{"compound": "hydrogen interstitial in low-density a-InGaZnO4 with a density of 5.53 g cm⁻³", "system": "168-atom supercell, sample 8", "method": "HSE06 (relaxed in HSE06) + transition-state theory with r2SCAN prefactors", "remark": "a learned potential made the glass; the activation energy is too high, to judge by measurements", "log10 of the defect's diffusivity in cm²/s (charge +1, at 100 °C)": -19.9, "log10 of the defect's diffusivity in cm²/s (charge +1, at 200 °C)": -15.9, "log10 of the defect's diffusivity in cm²/s (charge +1, at 300 °C)": -13.2, "log10 of the defect's diffusivity in cm²/s (charge +1, at 400 °C)": -11.4}